Calculated properties

At the r2SCAN level, Ti3Ru5P4 in Pm shows an unscreened plasma frequency of 1.62 eV, a r.m.s. Fermi speed of 1.59 ×10⁵ m/s, a figure of merit ρ0λ of 32.1 ×10⁻¹⁶ Ω m², an ωp,min of 0.85 eV, an ωp,max of 2.31 eV and a ρ × λ (best axis) of 16.6 ×10⁻¹⁶ Ω m². At the r2SCAN level, Sc2ZrSe4 in C2/m shows a Zr quadrupolar coupling constant CQ (absolute value) of 39.7 MHz and a highest nuclear quadrupole resonance frequency of zirconium of 11.6 MHz.